Simulation summary

## amorphous Al$_{2}$O$_{3}$ with a surface OH density of 7.2 nm⁻², surface Al atom (bonded to 5 O, and to O of the adsorbate; 1.9 Å below the adsorbate-free surface's top heavy atom) beside intact adsorbed SiMe3(OEt), coverage 0.90 per nm²
PBEsol ΔSCF on r2SCAN+rVV10 geometries results
remark: its lab check passed, but had no case like this; one small patch, and a learned potential made the glass; the surface is metastable, as it has a lower form; its calibration, in a metal, may not carry over
binding energy E$_{b}$ of the aluminum 2p3/2 level with respect to the vacuum level of the surface without adsorbates (calibrated to one measured line): 79.66 eV

## a-InGaZnO (In:Ga:Zn = 1:2:1) with one O atom replaced by F, mean over 4 sites with 1 Ga + 1 Zn around the defect's anion, Fermi level at the conduction band minimum, against ½F2 and ½O2
DFT-HSE06 results
remark: a learned potential made the glass; not checked against measurements; some of its traps are shallow in r2SCAN, and may ionise in a larger cell
E$_{f}$ (q = -1): 0.44 eV